Calculated properties

Ge4LaRh6 [P-6m2, #187], r2SCAN structure by r²SCAN + spin-orbit coupling → mean Fermi velocity 4.41 ×10⁵ m/s